amorphous In-Ga-Zn-O (In:Ga:Zn = 1:3:6), O atom (bonded to 2 Ga and 1 Zn at 1.82 to 1.98 Å), pristine, quenched model 7
functional: DFT-r2SCAN
remark: such values missed their lab check; a learned potential made the glass
¹⁷O C_Q: 5.49 MHz
quadrupolar asymmetry: 0.36

glassy Al3O3N, reaction Al-O + HBr → Al-Br + H-O of one molecule with one Al-O bond, O bound to 3 Al is displaced from Al with 4 O and 1 N ligands, at a single representative 1.84 Å bond forming Al–O–Al angles of 95° and 122°
functional: transition-state theory on r2SCAN+rVV10
remark: not checked against measurements; a learned potential made the glass; other bonds change too; the search is unsure in glasses with a metal; the attacked bond doesn't fully break; no tunnelling or back reaction
log10 of the reaction rate constant k in s⁻¹ at 400 °C, starting from the molecular precursor state beside the bond: 10.1
log10(r/s⁻¹) for the per-bond rate r at 400 °C and an equilibrium gas pressure of 1 bar: -27.8
log10 of the reaction rate constant k in s⁻¹ at 900 °C, starting from the molecular precursor state beside the bond: 11.4
log10(r/s⁻¹) for the per-bond rate r at 900 °C and an equilibrium gas pressure of 1 bar: -13.8

the aqueous oxidation of the Si-H bond of SiH(SiH3)2-H (a cluster model of silicon) by H2O2 with HF, 3 further explicit waters, etchant at 1 mol/L, its parts already together, one-step oxidation
functional: ωB97M-V/C-PCM//B3LYP-D4
remark: this method missed its lab check
Gibbs free energy of activation relative to the separated reactants at 25 °C (Si–O and H–O forming, Si–H and O–O breaking, 4 H transferred): 151.3 kJ/mol

monoclinic hafnium oxide in P21/c, (Sn_Hf + La_Hf) complex, charge 0, spin 1/2, about C1 symmetry, nucleus: Hf with 7 O at 2.00 to 2.34 Å, 2.17 Å from the atom with the most spin
functional: PBEsol on HSE06 geometries
atomic spin population (Voronoi partitioning): -0.010 electrons

4H-SiC(0001) with 1 ML OH (one per top Si), reaction O-H* + Si2Cl6 → O-Si(SiCl3)Cl2* + HCl (first ligand exchange; SiCl3 = trichlorosilyl), lateral cell size 0.98 nm²
functional: r2SCAN+rVV10
remark: on the hexagonally stacked one of this polytype's two terraces
change in slab dipole per cell along the outward normal from before to after the step, once any volatile product has left: -0.35 e Å

restructured form of adsorbate-free C54-TiSi2(001) after adsorbing 11.5 N per nm², reaction NH3(g) → N(surface) + 3/2 H2(g), A = 1.57 nm² per surface cell
functional: RPBE//r2SCAN+rVV10
remark: not checked against measurements; a rebuilt layer, which a real surface needn't reach
mean reaction energy between zero coverage and this coverage: -0.21 eV

reaction SiH3-H + OH⁻ in water with N(CH3)4⁺, breaking the Si-H bond, associative route in 1 M pre-associated etchant with 3 extra explicit solvent waters
functional: ωB97M-V/SMD//B3LYP-D4
remark: this method missed its lab check; in ωB97M-V/SMD it lies below a neighboring minimum, so is no barrier from that side
relative Gibbs energy of the third transition state (hydrogen transfer, 25 °C, separated reactants = 0): 30.8 kJ/mol

zinc-blende indium phosphide in F-43m, (O_P + C_P) complex, most stable geometry for each charge state
functional: DFT-HSE06
minimum principal component of the elastic dipole tensor for q = 0 (positive = expansive): -17.6 eV
intermediate principal elastic dipole component, charge 0 (sign convention: positive = expansive): -17.3 eV
P1 in the 0 charge state (elastic dipole principal values ordered P1 ≥ P2 ≥ P3, positive for dilatation of the crystal): -8.4 eV

bare (1-102)-oriented α-Al2O3 surface, etch step CH2F2(g) → CH2F (on 1 Al and 1 O) + F (on 1 Al) (CH2F2 breaking its C-F bond), 1.22 nm² slab model
functional: transition-state theory on r2SCAN+rVV10
remark: not checked against measurements
decadic logarithm of the barrier-crossing frequency per vacant site in s⁻¹ from the gas at 1 Torr and 250 °C: -3.9
decadic logarithm of the barrier-crossing frequency per vacant site in s⁻¹ from the gas at 1 Torr and 600 °C: -1.5
log10 of the rate constant in s⁻¹ for reaction from the adsorbed state at 25 °C: -11.5
log10 of the rate constant in s⁻¹ for reaction from the adsorbed state at 250 °C: -0.8
log10 of the rate constant in s⁻¹ for reaction from the adsorbed state at 600 °C: 4.9

α-cristobalite SiO2(101) with a single-silanol surface concentration of 4.9 × 10¹⁴ cm⁻², reaction O-SnBr3* + NH3 → O-SnBr2(NH2)* + HBr (co-reactant's ligand exchange; following O-H* + SnBr4 → O-SnBr3* + HBr; the grafted Sn is bonded to one O of the surface), lateral cell size 1.63 nm²
functional: r2SCAN+rVV10
remark: charges from the smooth valence density
Bader charge on the reacting O atom in the transition state: -1.45 e
Bader charge on the reacting Sn atom in the transition state: 2.01 e
Bader charge on the reacting Br atom in the transition state: -0.51 e
Bader charge on the reacting N atom in the transition state: -1.36 e

macedonite (lead titanate), P_Ti defect
functional: DD-RSH-CAM
remark: this method missed its lab check
(−1/0) charge transition level below the CBM: 0.25 eV

C_O with added H near the a-HfO2/a-InGaZnO4 interface, 3.7 Å into the a-InGaZnO4 from interface 2
functional: DFT-r2SCAN
remark: one site in one model; includes a wider rearrangement of the stack; an unsure charge correction; the passivant doesn't stay bonded at the defect; its depth differs with its charge; not checked against measurements
H binding energy relative to interstitial H 5.8 Å into a-InGaZnO4, positive if bound, EF at the VBM of a-InGaZnO4: -0.82 eV
EB, positive when bound, relative to interstitial H 5.8 Å deep in amorphous InGaZnO4, EF at the centre of the amorphous InGaZnO4 gap: -0.82 eV
H binding energy relative to interstitial H 5.8 Å into a-InGaZnO4, positive if bound, EF at the CBM of a-InGaZnO4: -0.82 eV

amorphous In-Ga-Zn-O (In:Ga:Zn = 1:3:2), Ga atom (bonded to 4 O; 3.66 Å from the defect) at an O vacancy (charge 0; the missing O was bonded to 3 Ga; nearest metals Ga at 1.6 Å, Ga at 2.5 Å, Zn at 2.6 Å, Ga at 2.6 Å and Ga at 3.3 Å)
functional: HSE06 on r2SCAN geometries
remark: such values missed their lab check; a learned potential made the glass
C_Q(⁷¹Ga): 9.4 MHz

a-InGaO (In:Ga = 3:1), O atom (bonded to 4 In; to 3 In and 1 Ga without the defect; 2.51 Å from the defect) at interstitial H (charge -1; as a hydroxyl; nearest metals In at 2.5 Å, In at 2.5 Å, In at 2.6 Å, In at 2.8 Å and In at 3.2 Å)
functional: DFT-r2SCAN
remark: not checked against measurements; a learned potential made the glass; metals trap two of the electrons, and in HSE06 such forms are almost never as stable as charge +1; includes a lasting rearrangement of the glass; without the cell's charged background, about 0.2 eV higher per unit of positive charge; with the core hole its sign may differ
initial-state chemical shift of the O 1s binding energy from its mean in the defect-free film: -0.52 eV
initial-state chemical shift of the O 1s XPS binding energy from the same atom's defect-free value: -0.29 eV

nickel monoaluminide (NiAl) in Pm-3m, La diffusion via vacancies, Ni-site substitutional–vacancy pair, vacancy also on the Ni site
functional: RPBE on r2SCAN geometries
remark: not checked against measurements; may not be converged with the cell's size; the host rearranges differently round the pair and the lone vacancy; in the lowest pair an atom of Al has filled the Ni vacancy and left its own site empty
binding energy of the solute–vacancy pair (positive values mean binding): 1.06 eV

Mn at the Σ11 (332)[1-10] symmetric tilt grain boundary in bcc Mo, substituting for Mo, 4.3 solute atoms per nm²
functional: PBEsol + Landauer transport
remark: the same calculation in r2SCAN missed its lab check on pure metals' clean boundaries; what a magnetic solute adds depends strongly on the functional; the functionals differ on the solute's moment; may not be converged; its magnetic state is unsure
specific resistance of the spin-up channel: 1.61 fΩ m²
RA_↓: 1.61 fΩ m²

Si2N2O in Cmc21, P on Si's site next to P on Si's site, charge +1, spin 1/2, about C1 symmetry, nucleus: N with 1 P at 1.67 Å and 2 Si at 1.75 to 1.76 Å, 1.67 Å from the atom with the most spin
functional: DFT-HSE06
remark: this charge is never the stable one
PAW-sphere p spin population of the atom: 0.052 electrons

(0001) face of β-Si3N4 bearing 6.0 NH2 and 6.0 NH per 100 Å², reaction N-H* + N-Si(NH2)3* → (N)2Si(NH2)2* + NH3 (condensation; following N-H* + SiCl4 → N-SiCl3* + HCl and then N-SiCl3* + NH3 → N-SiCl2(NH2)* + HCl and then N-SiCl2(NH2)* + NH3 → N-SiCl(NH2)2* + HCl and then N-SiCl(NH2)2* + NH3 → N-Si(NH2)3* + HCl; the grafted Si is bonded to one NH of the surface), lateral cell size 1.50 nm²
functional: transition-state theory on rev-vdW-DF2//r2SCAN+rVV10
remark: not checked against measurements; a higher saddle may lie on the way
log₁₀ k at 100 °C (barrier crossing, k in s⁻¹): -15.5
log₁₀ k at 200 °C (barrier crossing, k in s⁻¹): -9.8
log₁₀ k at 300 °C (barrier crossing, k in s⁻¹): -6.1
log₁₀ k at 400 °C (barrier crossing, k in s⁻¹): -3.5

w-aluminum nitride, (Ti_Al + Li_Al) complex, charge -2, spin 1/2, about Cs symmetry, nucleus: Ti with 4 N at 1.86 to 2.16 Å, part of the defect and with the most spin
functional: DD-PBE0 on HSE06 geometries
remark: transition-metal guests' couplings missed their lab check; much of the isotropic part may be the PAW potential's error; the orbital term is left out, and may be large
isotropic part of the ⁴⁷Ti hyperfine tensor: 41.5 MHz

pristine bixbyite In2O3(111), etch step CH2F2(g) → CH2F (on 1 O) + F (on 2 In) (CH2F2 breaking its C-F bond), 1.78 nm² slab model
functional: HSE06-D3(BJ)//r2SCAN+rVV10
remark: not checked against measurements
binding energy of the reactant to the surface (negative if bound): -0.59 eV
reaction energy from separated reactants to product: -2.05 eV

a-GaZnO (Ga:Zn = 1:5), Zn atom (bonded to 4 O; 2.59 Å from the defect) at interstitial H (charge -1; as a hydroxyl; nearest metals Zn at 2.4 Å, Zn at 2.5 Å, Zn at 2.6 Å, Zn at 2.6 Å and Zn at 2.8 Å)
functional: LAK on r2SCAN geometries
remark: such values missed their lab check; a learned potential made the glass; it may ionize in a larger cell; metals trap two of the electrons, and in HSE06 such forms are almost never as stable as charge +1; includes a lasting rearrangement of the glass
⁶⁷Zn NQCC (C_Q): 26.6 MHz

the gas-phase protolysis Co(tmeda)Cl2 + CH3CH(CH3)OH → Co(CH3CH(CH3)O)(tmeda)Cl + HCl, tmeda: tetramethylethylenediamine
functional: ωB97X-D3(BJ)
r(Co–Cl) of the reacting bond in the first reactant: 2.21 Å
Mayer bond order of the reacting Co-Cl bond in the first reactant: 0.85
Hirshfeld charge q_Co in reactant 1: 0.26 e
d(H–O) of the reacting bond in the second reactant: 0.96 Å
second-reactant Mayer bond order for the H–O bond that undergoes reaction: 0.98

amorphous In-Ga-Zn-O (In:Ga:Zn = 3:1:1), In atom (with a share of the trapped electrons; neighbours O at 2.07, 2.27, 2.30 and 2.46 Å; nearest metal Zn at 2.55 Å; 1.92 Å from the defect) at an O vacancy holding one H (charge -1; as H on metal; the missing O was bonded to 2 In and 2 Zn; nearest metals Zn at 1.7 Å, In at 1.9 Å, Zn at 2.2 Å, In at 2.4 Å and Zn at 3.3 Å)
functional: DFT-r2SCAN
remark: not checked against measurements; a learned potential made the glass; it may ionize in a larger cell; metals trap two of the electrons, and in HSE06 such forms are almost never as stable as charge +1; without the cell's charged background, about 0.2 eV higher per unit of positive charge; with the core hole its sign may differ
initial-state chemical shift of the In 1s binding energy from its mean in the defect-free film: -0.03 eV
initial-state chemical shift of the In 1s XPS binding energy from the same atom's defect-free value: -0.18 eV

bare Cu(111), reacted SiH2Br2 (split into BrH2Si (on Cu) and Br (on Cu)), coverage 1.14 per nm²
functional: r2SCAN on r2SCAN+rVV10 geometries
remark: other products may be lower
surface work function in the presence of the adsorbate: 4.81 eV

diamond (111) face with all top-layer carbon atoms singly terminated by hydrogen, band of the symmetric C-H stretch of CH3 bonded to N (6 modes per cell) at the reacting site after the step C-H* + Hf(NMe2)4 → C-Hf(NMe2)3* + HNMe2, A_cell = 0.9 nm²
functional: r2SCAN+rVV10
remark: not checked against measurements; the product may have lower forms
IR intensity per cell with the field normal to the surface: 17 km/mol

monoclinic gallium oxide, (Li_Ga + Ca_Ga) complex, charge 0, spin 1/2, on the Ga site with 4 O at a mean 1.84 Å and the Ga site with 6 O at a mean 2.00 Å, about C1 symmetry, nucleus: O with 1 O at 1.31 Å, 1 Li at 1.92 Å and 1 Ga at 2.00 Å, 1.31 Å from the atom with the most spin
functional: r2SCAN on HSE06 geometries
remark: in a test radical the isotropic part was over 25% off the all-electron value
¹⁷O isotropic hyperfine coupling constant: -58.9 MHz
¹⁷O dipolar hyperfine coupling T (A∥ = a_iso + 2T): -74.9 MHz

CCHC(O)O* → CCHCO* + O* on Pt(111)
functional: r2SCAN+rVV10//rev-vdW-DF2
remark: not checked against measurements
energy change of the surface reaction, each species adsorbed on its own: 0.18 eV

IGZO (InGaZnO4) in P2/m, (Li_Zn + Al_Zn) complex, Ga and Zn ordered in rows, charge +1, spin 1/2, about C1 symmetry, nucleus: O with 1 Ga at 1.92 Å, 1 Li at 2.01 Å and 1 Zn at 2.04 Å, with the most spin
functional: DFT-HSE06
oxygen-17 hyperfine interaction tensor eigenvalue closest to zero: 75.5 MHz
principal component of A(¹⁷O) with the second-largest magnitude: 77.0 MHz
oxygen-17 hyperfine interaction tensor eigenvalue farthest from zero: -301 MHz
core-polarisation term of the isotropic ¹⁷O HFCC: 108 MHz

wet-etch step in which HF in water breaks the Si-O bond of the SiO2 cluster model Si(OH)F2-OSiH3, no added explicit waters, c(etchant) = 1 mol dm⁻³, via an associative pathway
functional: ωB97M-V/SMD//B3LYP-D4
remark: this method missed its lab check; in ωB97M-V/SMD it lies below a neighboring minimum, so is no barrier from that side
TS3 free energy vs. free reactants (Si-O bond rupture, 25 °C): 15.5 kJ/mol

amorphous In-Zn oxide (In:Zn = 1:3), Zn atom (bonded to 4 O; 3.37 Å from the defect) at interstitial H (charge -1; as a hydroxyl; nearest metals In at 2.6 Å, Zn at 2.7 Å, In at 2.7 Å, Zn at 2.9 Å and Zn at 2.9 Å)
functional: HSE06 on r2SCAN geometries
remark: such values missed their lab check; a learned potential made the glass; it may ionize in a larger cell; metals trap two of the electrons, and in HSE06 such forms are almost never as stable as charge +1; includes a lasting rearrangement of the glass
⁶⁷Zn NQCC (C_Q): 43.5 MHz

tantalum disilicide (TaSi2) in P6222, N_i defect, lowest-energy site, N coordinated by 2 Si and 1 Ta, relative to gas-phase N2
functional: DFT-r2SCAN
remark: not checked against measurements
solution energy E_sol excluding zero-point energy: 1.77 eV
E_sol (with ZPE): 1.81 eV

amorphous SiO2 on amorphous InGaZnO4 (model 2), Si atom (bonded to 4 O at 1.58 to 1.78 Å; 2.8 Å from the defect's centre; 5.4 Å into the amorphous SiO2 from the interface) at an O vacancy (charge +2; 5.7 Å into the amorphous SiO2 from the interface) in a stack
functional: HSE06 ΔSCF
remark: atoms' shifts narrowly missed their lab check; one small model of the interface; atoms move off their sites; the frozen core made Si's shifts 12% too large in test molecules
ΔBE (Si 2p, same atom, with defect minus without): 2.26 eV